[r2SCAN+rVV10] clean cation-polar (A) GaAs(111)-2×2 surface, reaction H2S(g) → SH* + H* (dissociative adsorption; SH goes to the Ga atom and H to the As atom) at two bonded surface atoms (bare Ga and bare As), 1.66 nm² cell: R(S-Ga) in the transition-state geometry, new bond = 2.41 angstrom, R(H-As) in the transition-state geometry, new bond = 1.69 angstrom, R(S-H) in the transition-state geometry, bond broken = 1.86 angstrom, minimum possible magnitude of the imaginary frequency at the saddle point = 733 cm⁻¹